DFT results

| Crystal | Symmetry | Functional | Remark | Heat of formation [eV atom⁻¹] | experiment |
|---|---|---|---|---|---|
| cubic Ca4H5F3 | #215 | GGA-PBEsol | - | -1.84 | - |
| trigonal Li3Ag2AuAt6 | #157 | PET-MAD-S 1.6 (machine-learned potential) | - | -0.69 | - |
| AuCu3 | Pmm2 | PET-MAD-S 1.6 (machine-learned potential) | - | 0.02 | AuCu3 (phase not stated): formation enthalpy -0.0742 eV/atom (298.15 K) |
| HfZrCu | P4/mmm | r²SCAN | - | -0.15 | - |
| orthorhombic ScAl2GaN4 | #25 | r2SCAN+D3(BJ) | doubtful: it includes the strain energy of another functional's geometry | -1.41 | - |
| monoclinic YCuSe2 | #10 | BLYP | - | -1.29 | - |
| rhombohedral LaPdGaAl | #160 | r²SCAN | - | -0.77 | - |
| Er3InN | Pm-3m | GGA-PBEsol | doubtful | -1.06 | - |
| cubic CoSc3N | #221 | r²SCAN | - | -0.87 | - |
| orthorhombic Cu2GeSTe2 | #44 | r²SCAN | - | -0.18 | - |
| In3Al2P2Sb3 | R3m | GAM | - | 0.13 | - |
| tetragonal WAl | #141 | MS1 | - | -0.05 | - |